- Ti2SiCrC4 in P3m1: r2SCAN density 3.890 g/cm³, mean distance to the nearest neighbour 1.952 Å, lattice constant a 3.234 Å, lattice constant c 21.10 Å, mean distance from the Cr site to its 4 nearest neighbours 1.952 Å
- Ge7Si2C3 in Cm: r2SCAN density of states within about 0.4 eV of the Fermi level 0.049 states/eV per atom
- Co2Ag2CuRu in C2/m: LDA density of states within about 0.4 eV of the Fermi level 1.029 states/eV per atom, spin polarisation near the Fermi level -33.84 %, largest spin moment on one atom 1.726 μB
- MnNi2 in C2/m: PET-OMat-S (machine-learned potential) formation energy -0.03 eV per atom